Simulation summary

Cs2GeSbAs [P-1] / r2SCAN+rVV10 / calculated smallest direct band-gap energy Eg,dir: 1.08 eV